First-principles data

- N6Nb2Ta3V (P3): DFT (PBE) E_form -1.1 eV atom⁻¹
- AuAlBr4 (R-3m): r2SCAN+D3(BJ)-ATM+SOC (remark: doubtful: it includes the strain energy of another functional's geometry) E_form -0.5 eV atom⁻¹
- PbGa (R-3m): SCAN E_form 0.2 eV atom⁻¹
- BaCaSn2O6 (P4/mmm): MACE-MPA-0+D3(BJ) (machine-learned potential) E_form -2.4 eV atom⁻¹
- LaRu2Zn (P63/mmc): DFT (PBEsol) E_form -0.1 eV atom⁻¹
- C5Cr2Hf2Nb (R3m), FM: DFT (PBE) E_form -0.4 eV atom⁻¹
- PdFe2 (C2/m): DFT (PBEsol) (remark: not the ground state) E_form 0.1 eV atom⁻¹
- BrI3Sr2 (P3m1): PBE+D3(BJ) E_form -2.1 eV atom⁻¹
- Al3La2O9Y (Cmmm): DFT (PBE) E_form -3.3 eV atom⁻¹
- CGeSi14 (P3m1): DFT (r2SCAN) (remark: doubtful: it includes the strain energy of another functional's geometry) E_form 0.1 eV atom⁻¹
- ScGa2AlO6 (Cm): MACE-MPA-0+D3(BJ) (machine-learned potential) E_form -2.7 eV atom⁻¹
- AlAs2Ga2Sb (P3m1): DFT (LDA) E_form -0.3 eV atom⁻¹
- Ge3Hf3N8 (P-6): PET-OMat-S (machine-learned potential) E_form -0.8 eV atom⁻¹
- B8CrFe (P2/m): DFT (PBEsol) E_form -0.3 eV atom⁻¹
- Co2CuNi2 (R-3m): DFT (PBEsol) E_form 0.1 eV atom⁻¹
- TiSiGe (Pnma): DFT (r2SCAN) E_form -0.3 eV atom⁻¹